Simulation summary

elemental silicon (Si), pair made of a substitutional gold impurity and a substitutional tellurium impurity, charge 0, spin 1/2, about Cs symmetry, nucleus: Si with 3 Si at 2.32 to 2.36 Å and 1 Au at 2.37 Å, 2.37 Å from the atom with the most spin, mean of 2 alike
functional: r2SCAN on HSE06 geometries
remark: the isotropic part lacks core polarization
²⁹Si isotropic hf coupling (Axx + Ayy + Azz)/3: -95.8 MHz
anisotropic HF interaction constant b for ²⁹Si (defined by A∥ = a + 2b): -21.2 MHz